Within r²SCAN, the (110) facet of intermetallic NiZnSn [F-43m] (NSP calculation) is found to have a surface energy of 1.2 J/m2.